DFT results

Cs₂VSe₃ (cesium vanadium selenide) (C2/m, no. 12), bands: r2scan, kelvin: 600; r2SCAN+DMFT on the frontier bands at 600 K; instantaneous local moment along one axis by DMFT on the frontier bands: 0.83 μB
Tm2V2O7 (Fd-3m), bands: r2scan, kelvin: 600; r2SCAN+DMFT on the frontier bands at 600 K (remark: 4f moments left out); instantaneous local moment along one axis by DMFT on the frontier bands: 1 μB